1. trigonal BaInP [P3m1]: PET-OMat-S (machine-learned potential) formation enthalpy -0.7 eV per atom
2. rhombohedral SrPdBr6 [R-3m]: SOGGA11-X calculated minimum direct band gap 2.877 eV
3. trigonal PtSSe [P-3m1]: DFT-r2SCAN (remark: doubtful: it includes the strain energy of another functional's geometry) formation enthalpy -0.4 eV per atom
4. tetragonal Cs2KZrOCl5 [I4mm]: r²SCAN+rVV10 (remark: doubtful) harmonic mean of the directional hole effective masses 2.108 m0